Simulation summary

When gaseous NbCl4 (name: niobium tetrachloride) is calculated with G0W0@ωB97X-D3(BJ)//ωB97X-D3(BJ) (remark: not checked against measurements), the binding energy of occupied level 7 (counted from the highest, with levels of like energy grouped) is 14.0 eV, the binding energy of occupied level 8 (counted from the highest, with levels of like energy grouped) is 14.0 eV, the binding energy of occupied level 9 (counted from the highest, with levels of like energy grouped) is 24.9 eV and the binding energy of occupied level 10 (counted from the highest, with levels of like energy grouped) is 25.3 eV.
We ran ωB97M-V//r2SCAN+rVV10 on the reaction Al* + 3 F* + 2 HI(g) → Al vacancy + AlFI2(g) + 2 HF(g) at a top Al atom (originally bonded to 6 F) on α-AlF3(01-12) at its sixfold site (1.92 nm² cell) (remark: r2SCAN+rVV10 missed its lab check on which materials etch) and found that its overall reaction energy per atom removed is 6.17 eV.
We ran r2SCAN ΔSCF on r2SCAN+rVV10 geometries on an S atom (bonded to O and Si of the surface) of reacted atomic S (turned into HOS (with OH from the slab, on Si)) on α-quartz SiO2(0001) with 9.7 geminal silanols per nm² (coverage 0.70 per nm²) (remark: its lab check passed, but had no case like this; other products may be lower) and found that its core-level S 2p3/2 binding energy (from the vacuum level of the adsorbate-free surface, calibrated to one measured line) is 169.54 eV.
When the removal of one surface atom as SrCl2(g) on initially bare tetragonal SrTiO3(001), SrO-ended, after replacing 7.4 O per nm² by 2 Cl each (1.21 nm² cell) is calculated with rev-vdW-DF2//r2SCAN+rVV10 (remark: not checked against measurements; a rebuilt layer, which a real surface needn't reach; an upper bound), the removal energy (at the easiest site found, with any ligands taken from the surface) is 3.83 eV.
We ran CCSD(T)//ωB97X-D3(BJ) on the gas-phase electron-impact dissociative ionization e + FeI2(CO)2 → FeI(CO)2⁺ + I + 2e (remark: not checked against measurements; a ground state's spin is unsure) and found that its thermochemical threshold energy at 0 K is 9.84 eV.
We ran HSE06 on r2SCAN+rVV10 geometries on calcium-doped wurtzite Zn0.67Mg0.33O (8.33% of cation sites) (fully relaxed, one Zn28Mg16Ca4O48 SQS, lowest unconstrained polarization switching pathway found for 48 f.u.) and found that its calculated band gap (at the transition state) is 3.47 eV.
We ran r2SCAN ΔSCF on r2SCAN+rVV10 geometries on a C atom (in C6H4N3; bonded to H and 2 C; one of 4 alike) of reacted benzotriazole (split into C6H4N3 (on Zr) and H (on O)) on hydroxylated monoclinic ZrO2(-111) surface (4.5 bridging OH/nm²) (adsorbate coverage of 0.75 per nm²) (remark: not checked against measurements; other products may be lower) and found that its core-level C 1s binding-energy shift (relative to C bonded to H and 2 C in gaseous benzotriazole, a mean over 4 such atoms) is -0.98 eV, its initial-state part of the C 1s shift (relative to C bonded to H and 2 C in gaseous benzotriazole, a mean over 4 such atoms) is 0.03 eV and its final-state (screening) part of the C 1s shift (relative to C bonded to H and 2 C in gaseous benzotriazole, a mean over 4 such atoms) is -1.01 eV.
We ran r2SCAN+rVV10 on Mg+W co-substituted AlN in the zinc blende structure (cation site fractions: Mg 12.5%, W 4.17%) (fully relaxed, single Al40Mg6W2N48 SQS) and found that its effective coordination number of Al is 3.9, its mean bond length of Al is 1.892 Å, its effective coordination number of Mg is 3.8, its mean bond length of Mg is 2.031 Å, its effective coordination number of W is 4.0 and its mean bond length of W is 1.868 Å.
When O on N's site next to a vacancy of B in BN (F-43m) (charge -1, spin 1/2, about Cs symmetry) is calculated with DD-PBE0 on HSE06 geometries, the net spin on all the B atoms is -0.01 electrons, the net spin on all the N atoms is 1.01 electrons and the net spin on all the O atoms is 0.00 electrons.
When an O atom (in O2Ru; bonded to Ru, and to 3 Ti of the surface; one of 2 alike) of reacted RuO4 (split into ORu (on Ti) and 3 × O (on Ti)) on bare Ti(0001) slab (adsorbate coverage of 0.84 per nm²) is calculated with r2SCAN ΔSCF on r2SCAN+rVV10 geometries (remark: not checked against measurements; other products may be lower), the core-level O 1s binding-energy shift (relative to O bonded to Ru in gaseous RuO4, after adding the adsorbate-free surface's work function) is -4.01 eV, the initial-state part of the O 1s shift (relative to O bonded to Ru in gaseous RuO4, after adding the adsorbate-free surface's work function) is -1.43 eV and the final-state (screening) part of the O 1s shift (relative to O bonded to Ru in gaseous RuO4, after adding the adsorbate-free surface's work function) is -2.58 eV.
We ran transition-state theory on ωB97M-V//r2SCAN+rVV10 on the etch step CHF3(g) → CHF2 (on 1 P) + F (on 1 Ga) (CHF3 breaking its C-F bond) on clean GaP(110) slab (1.25 nm² surface cell) (remark: not checked against measurements) and found that its log10 of the rate of crossing the barrier in s⁻¹ (from the gas at 1 Torr, per free site, 25 °C) is -18.1, its log10 of the rate of crossing the barrier in s⁻¹ (from the gas at 1 Torr, per free site, 250 °C) is -9.7, its log10 of the rate of crossing the barrier in s⁻¹ (from the gas at 1 Torr, per free site, 600 °C) is -4.9, its log10 of the rate constant of crossing the barrier in s⁻¹ (from the adsorbed state, 25 °C) is -13.1, its log10 of the rate constant of crossing the barrier in s⁻¹ (from the adsorbed state, 250 °C) is -2.6 and its log10 of the rate constant of crossing the barrier in s⁻¹ (from the adsorbed state, 600 °C) is 3.1.
When the anatase polymorph of TiO2 with 1 Nd and 1 Ta incorporated substitutionally at Ti sites for every 16 formula units (lowest-energy configuration found, relaxed to zero stress, space group P1, parent anatase axes with a ≤ b, single domain at 0 K and constant strain) is calculated with r2SCAN+rVV10 with PBEsol's Born charges and ε∞ (remark: this method missed its lab check; functionals disagree over twofold along one direction; functionals disagree on whether it's polar; the cell is polar, so this may be a frozen ferroelectric's response), the mean static permittivity is 40.1, the static permittivity along a is 41.2, the static permittivity along b is 53.9 and the static permittivity along c is 25.3.